formula & symmetry & system & functional & remark & me* [m₀] \\
\hline
Bi₂O₄RbTl & C2 & uniaxial [100] strain of +2% & GGA-PBE & doubtful: the k-points may have missed a band edge, or a crossing of bands & 0.66 \\
Cl₄Zr & P2/c & - & PBE+D3(BJ) & doubtful & 3.16 \\
LaBiAl2O6 & P-3m1 & - & SCAN & - & 0.48 \\
AlN₄Y₃ & Pm & - & r2SCAN meta-GGA & - & 0.36 \\